DFT results

With r2SCAN meta-GGA, we obtain for O vacancy with added N near the amorphous HfO2/amorphous InGa3Zn2O8 interface (at a depth of 2.5 Å in amorphous InGa3Zn2O8 from interface 1) (remark: one site in one model; shallow levels aren't counted; includes a wider rearrangement of the stack; its depth differs with its charge) an equilibrium charge state for EF = E_VBM of a-InGa3Zn2O8 of 4 e and a charge state of lowest formation energy at the conduction band minimum of amorphous InGa3Zn2O8 of -1 e.

With HSE06 hybrid DFT, we obtain for Ga-site Sn with added H close to the a-Al2O3/a-InGa3Zn2O8 interface (at a depth of 0.7 Å in amorphous InGa3Zn2O8 from interface 1) (remark: one site in one model; shallow levels aren't counted) an equilibrium charge state for EF = E_VBM of a-InGa3Zn2O8 of 2 e and a charge state of lowest formation energy at the conduction band minimum of amorphous InGa3Zn2O8 of 0.00 e.